Simulation summary

## FeGeZn (Pmmm)
r2SCAN meta-GGA results
states at the Fermi level per eV per atom of its element (Fe 3d): 0.82
states at the Fermi level per eV per atom of its element (Zn 3d): 0.009
states at the Fermi level per eV per atom of its element (Ge 4s): 0.003
states at the Fermi level per eV per atom of its element (Ge 4p): 0.080